Calculated properties

r²SCAN+rVV10 predicts that one Bi atom on free-standing pristine monolayer GaS (where it lands) has a Bader charge of Bi of 0.06 e, a Hirshfeld moment of Bi of 2.75 μB, a net spin moment of 3 μB and a shortest Bi-S distance of 3.81 Å.